Simulation summary

Compound  Symmetry  Functional  Calculated Eg (direct) [eV]
CrBrF6  P21  HSE06  4.93